HSE06@PBE predicts that carbon dioxide (CO2) (P6_222, hexagonal) has a calculated band gap of 8.64 eV.